Calculated properties

Within DFT (r2SCAN), V_S^{×} in NaY2PS2 (P-3m1) is found to have a change in net spin moment caused by a single vacancy of 1.01 Bohr magnetons. V_Ca^{×} in CaSn2Te3 (Immm) was studied in DFT (r2SCAN), where its change in net spin moment caused by a single vacancy equals 0.00 Bohr magnetons. A neutral Fe vacancy in FeCo2Pd3 (P4/mmm) was studied in DFT (r2SCAN), where its change in net spin moment caused by a single vacancy equals -3.79 Bohr magnetons. A neutral C vacancy in GeSi7C8 (R3m) was studied in DFT (r2SCAN), where its change in net spin moment caused by a single vacancy equals 1.06 Bohr magnetons. Within DFT (r2SCAN), a neutral O vacancy in wolframite InTaO4 (P2/c) is found to have a change in net spin moment caused by a single vacancy of 0.00 Bohr magnetons. Within DFT (r2SCAN), V_Sc^{×} in Sc18Co8Ga4GeSi (P4/mmm) is found to have a change in net spin moment caused by a single vacancy of 2.52 Bohr magnetons. Within DFT (r2SCAN), V_Te^{×} in alpha-MoTe2 is found to have a change in net spin moment caused by a single vacancy of 0.00 Bohr magnetons.